| formula | case | functional | remark | energy relative to the polar o-phase (Pca2_1) film [meV per formula unit] |
|---|---|---|---|---|
| Pca2₁ ZrO2 | clamped to the polar phase's (101) plane at -2% biaxial strain, in its own lowest orientation | r2SCAN+rVV10 | not checked against measurements | 0.0 |
| Pca2₁ HfO2 with 6.25% In on cation sites, compensated by vacancies on 1.56% of O sites | clamped to the polar phase's (111) plane at -2% biaxial strain, in its own lowest orientation, one quasi-random Hf30In2O63 cell | r2SCAN+rVV10 | not checked against measurements | 0.0 |